GaS2 (C2/m, no. 12) | r2SCAN+rVV10 | net magnetic moment 0.0 μB per atom
stannite Cu2HgGeTe4 (I-42m) | r2SCAN+rVV10 | bulk modulus 55 GPa
langasite-type Sr3Ga3NbSi2O14 | DFT (r2SCAN) | shear modulus 50 GPa | Young's modulus 129 GPa
LaY2Ge4 (Immm), (112) surface | DFT (r2SCAN) | surface energy 0.8 J/m²